Calculated properties

PBEsol run on Co grain boundary diffusion along the Σ9 (114)[1-10] symmetric tilt boundary in fcc Cu (remark: the same calculation in r2SCAN missed its lab check) finished: relative energy of substitutional Co, referenced to the most stable Co state there = 0.00 eV, relative energy of the substitutional Co–vacancy pair on Cu sites, referenced to the most stable Co state there = 0.96 eV, relative energy of the Co interstitial or interstitialcy, referenced to the most stable Co state there = 1.80 eV